DFT results

crystal  theory  remark  E<sub>m</sub> of the substitutional Zr–Mo vacancy pair [eV]
Zr diffusion in the Mo bulk  RPBE  the same calculation in r2SCAN missed its lab check  1.30